Calculated properties

| compound | space group | case | method | remark | result |
|---|---|---|---|---|---|
| MgAl₂Se₄ | - | Cd_{Al} in a sheet, 1/8 substitution | mBEEF | doubtful: the moment doesn't fit the electron count, so bands are partly filled on this k-mesh | total magnetization of the cell 0.778 Bohr magnetons; maximum local spin moment 0.170 Bohr magnetons |
| MgMnHfSe4 | Imma | Ag substituting for Mn, 1 in 4 | r²SCAN+rVV10 | doubtful: the moment doesn't fit the electron count, so bands are partly filled on this k-mesh | total magnetization of the cell 5.179 Bohr magnetons; maximum local spin moment 4.476 Bohr magnetons |
| hexagonal ZrMn₆GaSn₅ | P6̄m2, hexagonal | neutral Snᵢ, 39 atoms per supercell | BEEF-vdW | doubtful | total magnetization of the cell 41.62 Bohr magnetons |
| monoclinic Al₃N₂P | Cm, monoclinic | neutral v_{P} (site 2 of 2), 36 atoms per supercell | DFT (r2SCAN) | - | total magnetization of the cell 1 Bohr magnetons; maximum local spin moment 0.087 Bohr magnetons |
| orthorhombic BeZnS₂ | Pna2₁, orthorhombic | neutral v_{Zn}, 32 atoms per supercell | TASK | doubtful: the moment doesn't fit the electron count, so bands are partly filled on this k-mesh | total magnetization of the cell 1.853 Bohr magnetons; maximum local spin moment 0.224 Bohr magnetons |
| Cs2CuAuCl2Br4 | I4/mmm | neutral Cs vacancy, 30-atom cell | DFT (r2SCAN) | doubtful: the moment doesn't fit the electron count, so bands are partly filled on this k-mesh | total magnetization of the cell 0.778 Bohr magnetons; maximum local spin moment 0.311 Bohr magnetons |
| rhombohedral Zr₃VN₄ | R3̄m, rhombohedral | Ti_{V}, 1/4 substitution | DFT (PBEsol) | doubtful | total magnetization of the cell 0.753 Bohr magnetons; maximum local spin moment 0.232 Bohr magnetons |
| cubic copper(I) tetracyanoborate (CuBC₄N₄) | P4̄3m, cubic | Se_{N}, 25% Se doping | DFT (LDA) | - | total magnetization of the cell 1 Bohr magnetons; maximum local spin moment 0.195 Bohr magnetons |
| K2VFCl4 | P4/mmm | neutral V vacancy, 32-atom cell | r²SCAN+rVV10 | - | total magnetization of the cell 3.037 Bohr magnetons; maximum local spin moment 0.921 Bohr magnetons |
| cubic zinc dioxide | - | Zr_{Zn}, 1/16 substitution | PBEsol+U | - | total magnetization of the cell 1.998 Bohr magnetons; maximum local spin moment 0.237 Bohr magnetons |
| cubic Nb₃Al₂C | P4₁32, cubic | Cr_{Nb}, 1/24 substitution | DFT (PBEsol) | doubtful: the moment doesn't fit the electron count, so bands are partly filled on this k-mesh | total magnetization of the cell 1.616 Bohr magnetons; maximum local spin moment 1.265 Bohr magnetons |
| orthorhombic Sr₃V₂O₅H₂ | Immm, orthorhombic | N_{O} (site 1 of 3), 10% N doping | hybrid DFT (HSE06) | not the ground state | total magnetization of the cell 7 Bohr magnetons; maximum local spin moment 1.483 Bohr magnetons |
| CsCuS | Cmcm | neutral S-on-Cu antisite, 36-atom cell | hybrid DFT (HSE06) | doubtful | total magnetization of the cell 1 Bohr magnetons |
| In2GaAs3 | P21 | neutral As interstitial, 24-atom cell | DFT (r2SCAN) | - | total magnetization of the cell 0.925 Bohr magnetons; maximum local spin moment 0.176 Bohr magnetons |
| rhombohedral Mo₂S₃Se | R3m, rhombohedral | I_{Se} (site 1 of 2), 1/6 substitution | TASK | doubtful: the moment doesn't fit the electron count, so bands are partly filled on this k-mesh | total magnetization of the cell 0.615 Bohr magnetons; maximum local spin moment 0.133 Bohr magnetons |
| Ruddlesden-Popper Ba2ZrO4 | I4/mmm | Bi substituting for Ba, 1 in 10 | DFT (PBEsol) | - | total magnetization of the cell 1 Bohr magnetons; maximum local spin moment 0.157 Bohr magnetons |